Simulation summary

## Ni4As3Se5 (R3)
Meep, on r2SCAN+rVV10 results
image contrast of the mask's dense lines: 96.0 %
best focus (BF) difference between two pitches on the photomask: 7.2 nm